Computed values

When gaseous ClF4⁺ (singlet, cation of: chlorine tetrafluoride) is calculated with ωB97X-D3(BJ), the length of the shortest bond between central Cl and ligand F is 1.534 angstrom, the longest center-to-ligand Cl–F distance is 1.592 angstrom, the smallest fluorine–chlorine–fluorine angle is 88 deg and the largest F–Cl–F bond angle is 175 deg.